Task: estimate the rVV10 result for TaNbPt2S6Se2 (Cm).
Answer: formation energy -0.67 eV/atom